Calculated properties

crystal; symmetry; system; observed; theory; result
β-MgMoO4; C2/m, monoclinic; -; formation enthalpy = -329.9 kcal/mol (298 K); r²SCAN+rVV10; heat of formation -2.51 eV/atom
Ti2BeZn; Fm-3m, cubic; -; -; r2SCAN; calculated electronic band gap 0.00 eV
Li8Mg; I4/mmm, tetragonal; -; -; r2SCAN; "ρ_calc 0.71 g/cm^3; E_compound − E_competing phases 4 meV atom⁻¹; cohesion energy 1.60 eV/atom; total DOS at the Fermi energy 0.46 per eV per atom"
FeHfTe; F-43m, cubic; -; -; r2SCAN; "ρ_calc 11.03 g/cm^3; E_compound − E_competing phases 282 meV atom⁻¹; cohesion energy 4.77 eV/atom"
Li2SiTeS2; Cmc21, orthorhombic; -; -; HSE06+D3; calculated electronic band gap 3.31 eV
La7AcZr6N14; R-3, rhombohedral; -; -; r2SCAN; magnetic moment 0.00 Bohr magnetons per atom
Pt4In; P4/m, tetragonal; -; -; r2SCAN; volume per atom 16.0 Å³ per atom
AuAsS2; R-3; face: (1 0 1); -; r²SCAN+rVV10; "average surface energy of the equilibrium crystal shape 0.30 J/m²; proportion of the equilibrium particle surface occupied by the dominant facet type 50 %; equilibrium crystal shape (ECS) flatness 1.23; elongation of the equilibrium crystal habit 1; equilibrium crystal shape (ECS) sphericity Ψ 0.93; nanoparticle formation energy (size 5 nm) 0.030 eV/atom"